Computed values

r2SCAN meta-GGA gives Ca2RhPd3As4 [P-4m2] a states at the Fermi level of 0.57 per eV per atom.
r2SCAN meta-GGA predicts that Ti2Ni4GaAl [P-3m1] has a mean interband ε2 from 800 to 2500 nm of 21.